Calculated properties

HISS gives the Ca-Al-Sn compound Ca3Al4Sn2 in P-62m (remark: doubtful) a density of states within about 0.2 eV of the Fermi energy of 0.253 states/eV per atom.
DFT-PBEsol predicts that Fr2BaPbF6 in R3 has a GH of 9.32 GPa, a Hill Young's modulus EH of 25.77 GPa, a highest zone-center phonon frequency of the computed cell of 394.9 cm^-1, a mixing energy relative to FrPbF3 and FrBaF3 in the R3c structure of 2.819 meV per atom, a Poisson's ratio (Hill) of 0.382 and a longitudinal acoustic velocity (polycrystalline average) of 2.765 km/s.
DFT (r2SCAN) gives MgHfIrGa in F-43m an atomic volume of 16.2 Å3/atom.
HSE06+D3 predicts that ZnAsS3 in C2/m (+0.5% biaxial strain in the (001) plane) has a wavenumber of the lowest-lying optical phonon at the Brillouin zone centre (negative if imaginary) of 54.25 cm^-1.
rVV10 predicts that Ag2TeF6 in R-3 has an atomic volume of 15.4 Å3/atom.
DFT-PBEsol gives the magnesium cadmium selenide MgCdSe2 in I-42d a wavenumber of the lowest-lying optical phonon at the Brillouin zone centre (negative if imaginary) of 49.03 cm^-1, a lattice thermal conductivity at 300 K, averaged over x, y and z of 5.086 W m-1 K-1, a κ_lat ⊥ c at 300 K of 4.965 W m-1 K-1, a lattice thermal conductivity in the c direction at 300 K of 5.329 W m-1 K-1 and a Tr(κL)/3 at 300 K with zero isotopic mass variance of 5.197 W m-1 K-1.
DFT (r2SCAN) gives the Y-Cu-In compound Y2Cu2In in Immm (constrained to the Y2Ir2In lattice) a mean nearest-neighbour (NN) spacing of 2.729 Å and a mean distance between the copper site and the 10 closest atoms of 2.961 Å.
r²SCAN+rVV10 gives the ruthenium aluminum chloride RuAlCl6 in R-3m ([0001] axis strained uniaxially by +1%) (remark: not the ground state) a maximum atom-resolved spin moment of 0.760 Bohr magnetons, an energy relative to the unstrained structure of 0.662 meV per atom and a uniaxial stress (tension positive) of 0.700 GPa.